Formula, Symmetry, Case, Method, Remark, Result
Y5N4, "P-3m1, #164", "gap: HSE06, wavelength: 275, period: 100, width: 30, height: 150", "r2SCAN, with independent particles", -, 275 nm refractive index (RI) of the film 2.28; 275 nm k value of the film 1.15
CaSbS2F, P4/nmm, -, optB86b-vdW, -, volume 20.3 Å^3/atom
SrLaFeSnO6, "Pc, #7", -, r2SCAN+U, -, calculated VBM–CBM gap 2.79 eV
Bi2W2O9, "Pbcn, #60", -, "PBEsol, on the structure from r2SCANh, of the electrons alone, at long wavelengths", -, refractive index calculated with the PBEsol functional 2.456; PBEsol-calculated refractive-index anisotropy Δn 0.128
Ba3AlP3, Cmce, -, "AMSET without the carriers' screening of phonons (r2SCAN's bands fitted to HSE06's, with spin-orbit coupling)", -, μ_n at 600 K from AMSET 7 cm2/V·s; maximum n-type power factor at 600 K (AMSET) 2.8 μW/(cm K²); Seebeck coefficient calculated with AMSET at 600 K and an electron concentration of 10¹⁹ cm⁻³ -350 uV/K; maximum n-type thermoelectric figure of merit at 600 K for an assumed κ_L 0.15; AMSET-calculated n-type mobility at 600 K along the axis with the second-highest mobility 5 cm2/V·s; polar optical phonon scattering rate of electrons in the pure crystal at 600 K 308.1 per ps
BaTi2O5, "C2, #5", -, DFT-HSE06, -, heat of formation -3.24 eV per atom
Ba3Mo2O7, "I4/mmm, #139", -, DFT-HSE06, -, calculated smallest direct gap 1.47 eV; calculated E_g^SOC 1.41 eV; volumetric mass density 6.72 g/cm3; energy relative to competing phases -17 meV atom⁻¹
chalcopyrite ZnSiAs2, -, -, ensemble Monte Carlo (on r2SCAN's valleys corrected by HSE06), -, electron velocity roll-off from the peak field E_p to 2E_p 7 %; peak electron drift velocity 0.78 10⁷ cm/s; field required for 90% of maximum electron velocity 51 kV/cm; electron drift mobility in the field direction from Monte Carlo simulation 290 cm2/V·s; average electron energy at 100 kV/cm 0.232 eV; electron v_avg from x = 0 to 50 nm under an applied field of 100 kV/cm 0.93 10⁷ cm/s
CuAu-ordered CuInS2, "P-4m2, #115", -, DFT-r2SCAN, -, magnetization M 0.00 Bohr magnetons per atom
Sr4Se3S, Pm-3m, -, r2SCAN+rVV10, -, K_0 48 GPa
Pd5Te2, "C2/m, #12", -, "r2SCAN, from the optical spectrum", -, free-carrier plasma energy 4.14 eV
orthorhombic ZnSnN2, "Pna21, #33", (320) surface, r2SCAN+rVV10, may be polar, surface energy per unit area 1.91 J m-2
NaTbSe2, R-3m, -, DFT-r2SCAN, -, electronic contribution to the dielectric constant from r2SCAN 5.47
TcIr3, "P63/mmc, #194", (10-11) surface, DFT-r2SCAN, -, surface energy per unit area 3.06 J m-2
IrV3O9, C2/c, -, r2SCAN+U, -, magnetization M 0.00 Bohr magnetons per atom
AlS, "P63/mmc, #194", "temperature: 300, carriers: holes, doping: 19", phonons at Γ and the response to a field (r2SCAN+rVV10), -, AMSET input static dielectric constant ε_0 7.2; effective polar-mode energy E_po 55 meV